At the r²SCAN level, the (01-12) surface of Ti5In2C3 (R-3m) shows a surface energy of 1.92 J m-2. At the r²SCAN level, the (001) surface of Ca3In2O6 (Pmc21) shows a surface energy of 1.33 J m-2.